Calculations on monoclinic Al<sub>3</sub>In<sub>2</sub>As<sub>2</sub>P<sub>3</sub> in Cm with GGA-PBEsol yield a calculated band gap E<sub>g</sub> of 1.0 eV.
Calculations on a rhombohedral HfSiC<sub>2</sub>(11-20) slab in R3m (8.2 Å film) with GGA-PBE yield a conduction band minimum below the vacuum level of 3.0 eV.
Calculations on a freestanding sheet of alpha-SnSe (1 layer) with rev-vdW-DF2 yield a mean nearest-neighbour distance of 2.722 Å, a separation of the outermost nuclei along the surface normal of 2.805 Å, a cell parameter a of 4.268 Å and a b-axis length of 4.346 Å.
With GGA-PBEsol, we obtain for an orthorhombic Zn<sub>2</sub>HgSe<sub>3</sub>(100) slab in Imm2 (6.1 Å film) a mean nearest-neighbour distance of 2.433 Å, a vertical distance between the film's topmost and bottommost nuclei of 4.632 Å and a smallest interatomic separation of 2.379 Å.
With optB88-vdW, we obtain for a MnP-type ZrTe(100) slab (7.4 Å film) a work function Φ of 4.6 eV.
With GGA-PBEsol, we obtain for trigonal Ga<sub>3</sub>PAsSb in P3m1 a V/N of 24 Å3/atom.
Calculations on neutral V<sub>Ca</sub> in trigonal Ag<sub>3</sub>Ca<sub>3</sub>PAs<sub>2</sub> in P3 (27-atom cell, from the pure elements) with PBE+D3 (remark: doubtful: it includes the strain energy of another functional's geometry) yield a formation energy E<sub>f</sub> of 4.0 eV.
With PET-OMat-S (machine-learned potential), we obtain for cubic Pb<sub>4</sub>Te<sub>3</sub>S in Pm-3m (remark: doubtful: the cell and its end members may not have kept one structure) a ΔH<sub>mix</sub> relative to PbS (Fm-3m) and PbTe (Fm-3m) of 50.20 meV atom⁻¹.